Simulation summary

- Ba-Pd-Ag compound Ba2Pd2Ag (Immm): r2SCAN Bader volume averaged over Ba sites 27.4 Å3, Bader volume averaged over Pd sites 26.4 Å3, Bader volume averaged over Ag sites 26.7 Å3
- SrGaPO (P63mc): r2SCAN Bader volume averaged over Sr sites 18.0 Å3, Bader volume averaged over Ga sites 13.7 Å3, Bader volume averaged over P sites 29.6 Å3, Bader volume averaged over O sites 17.0 Å3
- molybdenum iron platinum nitride Mo3FePtN (P213): r2SCAN Bader volume averaged over Mo sites 13.2 Å3, Bader volume averaged over Fe sites 10.9 Å3, Bader volume averaged over Pt sites 18.9 Å3, Bader volume averaged over N sites 8.7 Å3
- C14H14Cu2I2N4 (C2/c): r²SCAN+rVV10 Bader volume averaged over Cu sites 15.2 Å3, Bader volume averaged over C sites 10.0 Å3, Bader volume averaged over N sites 12.4 Å3, Bader volume averaged over H sites 6.6 Å3, Bader volume averaged over I sites 50.4 Å3
- Mg-Pt-Ga compound Mg2Pt3Ga (R-3m): r2SCAN Bader volume averaged over Mg sites 6.2 Å3, Bader volume averaged over Pt sites 24.9 Å3, Bader volume averaged over Ga sites 12.3 Å3
- yttrium indium germanide Y2In3Ge (Pmm2): r2SCAN Bader volume averaged over Y sites 18.2 Å3, Bader volume averaged over In sites 28.3 Å3, Bader volume averaged over Ge sites 26.6 Å3
- hafnium nickel sulfide Hf4Ni2S (C2/m): r2SCAN Bader volume averaged over Hf sites 16.2 Å3, Bader volume averaged over Ni sites 19.5 Å3, Bader volume averaged over S sites 19.6 Å3
- CsNa2AuO2 (Pnnm): r2SCAN Bader volume averaged over Cs sites 33.8 Å3, Bader volume averaged over Na sites 9.2 Å3, Bader volume averaged over Au sites 30.5 Å3, Bader volume averaged over O sites 18.4 Å3
- indium nitride (F-43m): r2SCAN Bader volume averaged over In sites 15.6 Å3, Bader volume averaged over N sites 15.6 Å3
- ordered Hf0.8Ti0.2Rh (P4/mmm): r2SCAN Bader volume averaged over Hf sites 13.2 Å3, Bader volume averaged over Ti sites 9.8 Å3, Bader volume averaged over Rh sites 20.9 Å3
- Cr-Fe-Ni compound CrFe2Ni (I4/mmm): r2SCAN Bader volume averaged over Cr sites 10.6 Å3, Bader volume averaged over Fe sites 11.8 Å3, Bader volume averaged over Ni sites 12.7 Å3
- sodium thallium nickel fluoride NaTlNiF6 (P-31c): r²SCAN+U Bader volume averaged over Na sites 8.4 Å3, Bader volume averaged over Tl sites 15.6 Å3, Bader volume averaged over Ni sites 8.8 Å3, Bader volume averaged over F sites 15.2 Å3
- Ba3Eu2Si2N6 (C2/c): r2SCAN Bader volume averaged over Ba sites 25.4 Å3, Bader volume averaged over Eu sites 20.6 Å3, Bader volume averaged over Si sites 3.6 Å3, Bader volume averaged over N sites 17.9 Å3
- Rb2CaI2Br2 (I4/mmm): r²SCAN+rVV10 Bader volume averaged over Rb sites 31.4 Å3, Bader volume averaged over Ca sites 13.2 Å3, Bader volume averaged over I sites 62.2 Å3, Bader volume averaged over Br sites 39.9 Å3
- Pd4Ag3Sn (I4/mmm): r2SCAN Bader volume averaged over Pd sites 16.8 Å3, Bader volume averaged over Ag sites 15.9 Å3, Bader volume averaged over Sn sites 16.1 Å3
- Ba-Ti-Bi compound BaTi3Bi4 (Fmmm): r²SCAN+rVV10 Bader volume averaged over Ba sites 28.1 Å3, Bader volume averaged over Ti sites 13.3 Å3, Bader volume averaged over Bi sites 35.1 Å3
- LaPdGeSi (Cmcm): r2SCAN Bader volume averaged over La sites 22.0 Å3, Bader volume averaged over Pd sites 20.5 Å3, Bader volume averaged over Ge sites 23.9 Å3, Bader volume averaged over Si sites 15.0 Å3
- titanium oxybromide (Pmmn): r²SCAN+U+rVV10 Bader volume averaged over Ti sites 9.1 Å3, Bader volume averaged over O sites 13.3 Å3, Bader volume averaged over Br sites 34.2 Å3
- V-Cr-Al compound V6Cr2Al (C2/m): r2SCAN Bader volume averaged over V sites 12.7 Å3, Bader volume averaged over Cr sites 14.8 Å3, Bader volume averaged over Al sites 14.1 Å3
- Au-Ga-Bi compound Au3Ga2Bi2 (C2/m): r2SCAN Bader volume averaged over Au sites 24.8 Å3, Bader volume averaged over Ga sites 15.8 Å3, Bader volume averaged over Bi sites 31.6 Å3
- La-Sc-Cu compound La2ScCu2 (P4/mbm): r2SCAN Bader volume averaged over La sites 25.5 Å3, Bader volume averaged over Sc sites 21.4 Å3, Bader volume averaged over Cu sites 25.2 Å3
- calcium nickel oxide Ca2Ni3O8 (C2/m): r²SCAN+U Bader volume averaged over Ca sites 12.0 Å3, Bader volume averaged over Ni sites 6.8 Å3, Bader volume averaged over O sites 12.4 Å3
- HfFeRhGa (F-43m): r2SCAN Bader volume averaged over Hf sites 12.3 Å3, Bader volume averaged over Fe sites 13.6 Å3, Bader volume averaged over Rh sites 18.6 Å3, Bader volume averaged over Ga sites 13.2 Å3
- C28H32N2O4S4 (P-1): r²SCAN+rVV10 Bader volume averaged over C sites 9.8 Å3, Bader volume averaged over H sites 6.4 Å3, Bader volume averaged over O sites 19.6 Å3, Bader volume averaged over N sites 11.0 Å3, Bader volume averaged over S sites 16.0 Å3
- Sc-Ni-Sn compound Sc2Ni2Sn (P4/mbm): r2SCAN Bader volume averaged over Sc sites 10.9 Å3, Bader volume averaged over Ni sites 18.3 Å3, Bader volume averaged over Sn sites 25.7 Å3
- strontium zinc silicide Sr2ZnSi2 (C2/m): r2SCAN Bader volume averaged over Sr sites 20.6 Å3, Bader volume averaged over Zn sites 22.6 Å3, Bader volume averaged over Si sites 31.7 Å3
- Sc-Pd-Ag compound Sc5Pd4Ag (P4/mmm): r2SCAN Bader volume averaged over Sc sites 11.1 Å3, Bader volume averaged over Pd sites 25.2 Å3, Bader volume averaged over Ag sites 26.2 Å3
- Tl5PSe4Br2 (Amm2): r²SCAN+rVV10 Bader volume averaged over Tl sites 32.7 Å3, Bader volume averaged over P sites 15.0 Å3, Bader volume averaged over Se sites 32.2 Å3, Bader volume averaged over Br sites 35.5 Å3
- RaGa2As2O7 (R32): r2SCAN Bader volume averaged over Ra sites 30.1 Å3, Bader volume averaged over Ga sites 9.1 Å3, Bader volume averaged over As sites 21.2 Å3, Bader volume averaged over O sites 17.2 Å3
- GaICl (C2/m): r²SCAN+rVV10 Bader volume averaged over Ga sites 17.2 Å3, Bader volume averaged over I sites 47.9 Å3, Bader volume averaged over Cl sites 34.8 Å3
- silver niobium sulfide AgNbS3 (Cmcm): r2SCAN Bader volume averaged over Ag sites 20.3 Å3, Bader volume averaged over Nb sites 11.7 Å3, Bader volume averaged over S sites 20.5 Å3
- ordered BaAu2In0.5Ga1.5 (P-4m2): r2SCAN Bader volume averaged over Ba sites 25.8 Å3, Bader volume averaged over Au sites 27.5 Å3, Bader volume averaged over In sites 21.6 Å3, Bader volume averaged over Ga sites 17.8 Å3